First-principles data

We ran DFT-PBE on In2BAlN4 (space group I-42m) and found that its computed bandgap energy is 0.80 eV.